Q: What does r²SCAN+rVV10 give for initially pristine wurtzite-phase ZnO (10-10), with 4.5 O per nm² replaced by S (1.34 nm² slab cell)?
A: The mean atoms-in-molecules (AIM) charge by Bader partitioning for added S with Zn coordination number 3 is -0.90 e and the mean S-Zn bond distance for added S coordinated to 3 Zn is 2.253 Å.